[DFT-PBEsol] KRbGeI4 (Cmcm) (remark: doubtful: it relaxed to a cell whose proportions differ from the given one's by over 8%): hole effective mass m_h* harmonically averaged over directions = 0.111 m₀, enthalpy of mixing ΔH_mix from the I4/mmm end members Rb2GeI4 and K2GeI4 = 0.771 meV atom⁻¹
[DFT-HSE06] Sr3CoC3P3 (P63/m) (remark: doubtful): hole effective mass m_h* harmonically averaged over directions = 1.456 m₀
[rev-vdW-DF2] Al2InGaTeSe3 (Pm): hole effective mass m_h* harmonically averaged over directions = 0.330 m₀, enthalpy of mixing ΔH_mix from the R3m end members In3GaTeSe3 and Al3GaTeSe3 = -11.08 meV atom⁻¹
[DFT-r2SCAN] Cs2TaVCl12 (P2/m) (remark: doubtful): hole effective mass m_h* harmonically averaged over directions = 3.399 m₀
[DFT-r2SCAN] YNbIr2Sb2 (Pmn21): hole effective mass m_h* harmonically averaged over directions = 0.519 m₀
[DFT-PBEsol] CsBiSSe (R3m) (remark: doubtful): hole effective mass m_h* harmonically averaged over directions = 0.649 m₀
[DFT-HSE06] K2SBr6 (Fm-3m): hole effective mass m_h* harmonically averaged over directions = 1.838 m₀
[DFT-HSE06] KCuSi2 (P4/mmm): hole effective mass m_h* harmonically averaged over directions = 0.613 m₀
[DFT-PBEsol] CaSnTeO6 (P312): hole effective mass m_h* harmonically averaged over directions = 3.452 m₀, G_H = 50.88 GPa, Hill-averaged Young's modulus = 130.8 GPa, second-order elastic constant C11 = 235.6 GPa, second-order elastic constant C12 = 111.9 GPa
[rVV10] NbSeSI2 (P-1), nanosheet, 1 layer (remark: doubtful): hole effective mass m_h* harmonically averaged over directions = 1.575 m₀
[DFT (LDA)] Li3Al2GaO6 (Cm) (remark: doubtful): hole effective mass m_h* harmonically averaged over directions = 1.415 m₀
[r2SCAN+rVV10] Ge2BiSb3Te8 (Pm): hole effective mass m_h* harmonically averaged over directions = 0.101 m₀, enthalpy of mixing ΔH_mix from the R-3m end members GeBi2Te4 and GeSb2Te4 = 0.471 meV atom⁻¹
[r2SCAN+D3(BJ)] Re2S3Se (P-1), nanosheet, 2 layers: hole effective mass m_h* harmonically averaged over directions = 1.934 m₀
[HSE06+D3] PbTiO3 (P21/m): hole effective mass m_h* harmonically averaged over directions = 1.083 m₀
[DFT-r2SCAN] Ti2Ni2GaBi (I-42d): hole effective mass m_h* harmonically averaged over directions = 0.871 m₀
[TM] Sn5Ge3O8 (Pmm2) (remark: doubtful: the gap is so narrow that the bands may be inverted): hole effective mass m_h* harmonically averaged over directions = 1.046 m₀